DFT results

Q: What does GGA-PBE give for a neutral As-on-Cd antisite defect (4-fold site) in Cd2AsBr (space group P3m1) (supercell of 36 atoms)?
A: The electronic density of states near the Fermi level (within about 0.4 eV) is 0.138 states/eV per atom.

Q: What does r²SCAN give for a Zr-on-Nb substitution in NbSiAs (space group P4/nmm) (sublattice concentration 1/8)?
A: The electronic density of states near the Fermi level (within about 0.4 eV) is 0.232 states/eV per atom.

Task: estimate the r2SCAN+rVV10 result for Ga substituting for Sn (next to 4 C) in Sn3C2Ge (space group P63mc) (5.56% Ga).
Answer: electronic density of states near the Fermi level (within about 0.4 eV) 0.137 states/eV per atom

Q: What does GGA-PBE give for a W-on-Mo substitution (next to 4 Ir and 8 Mo) in Mo6IrCu (space group P4/mmm) (W doping level: 4.17%)?
A: The electronic density of states near the Fermi level (within about 0.4 eV) is 0.851 states/eV per atom.

Q: What does rev-vdW-DF2 give for WGeSi (space group I4mm)?
A: The electronic density of states near the Fermi level (within about 0.4 eV) is 0.193 states/eV per atom.

Task: estimate the GGA-PBE result for SrHfRu2Si2 (space group P4mm).
Answer: electronic density of states near the Fermi level (within about 0.4 eV) 0.659 states/eV per atom

Q: What does GGA-PBEsol give for a neutral Ti vacancy (site 2 of 2) in WTi3N4 (space group P-3m1) (32-atom cell)?
A: The electronic density of states near the Fermi level (within about 0.4 eV) is 0.409 states/eV per atom.

Task: estimate the GGA-PBE result for MoAl5 (space group P-1).
Answer: electronic density of states near the Fermi level (within about 0.4 eV) 0.252 states/eV per atom